First-principles data

formula; space group; system; method; calculated smallest direct gap [eV]
tetragonal InKTe₂; I4/mcm; with the lattice vectors of TlInTe₂; HSE06@PBE; 1.895